Task: estimate the ωB97X-D3(BJ) result for the bimolecular gas-phase exchange Zr(CH3)F3 + Al(CH3)3 → Zr(CH3)2F2 + Al(CH3)2F.
Answer: length of the reacting Zr–F bond in the first reactant 1.90 angstrom, Mayer bond order of the reacting Zr-F bond in the first reactant 0.91, Hirshfeld charge q_Zr in reactant 1 0.96 e, length of the reacting Al–C bond in the second reactant 1.96 angstrom, Mayer bond order of the second reactant's reacting aluminum–carbon bond 1.05 and Hirshfeld charge of the aluminum atom in the second reactant 0.59 e